DFT results

[DFT (r2SCAN)] MnCu5Zn8 in C2: 3d-projected local density of states at the Fermi level per eV per manganese atom = 0.52, 3d-projected local density of states at the Fermi level per eV per copper atom = 0.062, 3d-projected local density of states at the Fermi level per eV per zinc atom = 0.005
[DFT (r2SCAN)] Sr-Ni-Pd-Ga compound SrNiPd2Ga4 in R-3m: 4d-projected local density of states at the Fermi level per eV per strontium atom = 0.36, 3d-projected local density of states at the Fermi level per eV per nickel atom = 0.46, 4d-projected local density of states at the Fermi level per eV per palladium atom = 0.20, 4s-projected local density of states at the Fermi level per eV per gallium atom = 0.053, 4p-projected local density of states at the Fermi level per eV per gallium atom = 0.29